Calculated properties

Formula  System  Theory  Remark  Harmonic frequency [cm⁻¹]
bare p(2x2) Si(100) slab with buckled Si–Si dimers  gain peak (mostly the rock of CH3 bonded to C; the higher in wavenumber of 2 such) in the infrared difference spectrum (after less before, reacting groups only, field normal to the surface, 20 cm-1 line width) of the step Hf(NEtMe)4 → Hf(NEtMe)3* + NEtMe*, in-plane cell area of 1.2 nm²  r2SCAN+rVV10  the product may have lower forms  1018
amorphous SiO<sub>2</sub> with 4.1 OH/nm²  gain peak (mostly the O-H stretch of weakly hydrogen-bonded OH bonded to Si) in the infrared difference spectrum (after less before, reacting groups only, field normal to the surface, 20 cm-1 line width) of the step O-H* + Si2Cl6 → O-Si(SiCl3)Cl2* + HCl (SiCl3 = trichlorosilyl), in-plane cell area of 1.5 nm²  r2SCAN+rVV10  such values missed their lab check in r2SCAN+rVV10; one small patch, and a learned potential made the glass; the product may have lower forms  3712